DFT results

With r2SCAN+U, we obtain for Cs12Fe2Mo3O18 (Cm, no. 8) a magnetization M of 0.0 Bohr magnetons per atom. Calculations on EuO8P2Si (C2/m, no. 12) with r²SCAN (remark: the magnetic order is undecided) yield a magnetization M of 0.6 Bohr magnetons per atom. With r2SCAN+rVV10, we obtain for O3-type NaCrS2 (R-3m) (remark: the magnetic order is undecided) a magnetization M of 0.8 Bohr magnetons per atom. With HSE, we obtain for CsCaThF7 (Amm2) a magnetization M of 0.0 Bohr magnetons per atom. With r2SCANh, we obtain for NaLa3ZnO6 (R-3c) a magnetization M of 0.0 Bohr magnetons per atom. With r²SCAN, we obtain for thallium(III) oxide (Pnma, no. 62) a magnetization M of 0.0 Bohr magnetons per atom. With PBE+U, we obtain for BCo3O5 (P2/m, no. 10) (remark: the magnetic order is undecided) a magnetization M of 0.0 Bohr magnetons per atom. With r2SCANh, we obtain for silver aluminum sulfide (P3m1, no. 156) a magnetization M of 0.0 Bohr magnetons per atom. With r²SCAN, we obtain for F2O2PbRb2 (Pbam, no. 55) a magnetization M of 0.0 Bohr magnetons per atom. Calculations on HMgO2V (P4/mmm, no. 123) with r²SCAN yield a magnetization M of 0.0 Bohr magnetons per atom. Calculations on Cs2SnF6 (Fm-3m) with r²SCAN yield a magnetization M of 0.0 Bohr magnetons per atom. With PBE+U, we obtain for Ba3MnO9Tc2 (R-3m, no. 166) a magnetization M of 0.2 Bohr magnetons per atom.